DFT results

With WC, we obtain for YCd2SbO6 (R3) a calculated band gap E_g of 1.8 eV. Calculations on Al2MnPb (I4/mmm, #139) (at the lattice parameters of MnGaAl2) with HSE06 yield a calculated band gap E_g of 0.0 eV. With HSE06, we obtain for CuLaTe2 (Pmma, #51) a calculated band gap E_g of 0.4 eV. Calculations on K2SeO4 (I4/mmm) with HSE06 yield a calculated band gap E_g of 1.7 eV.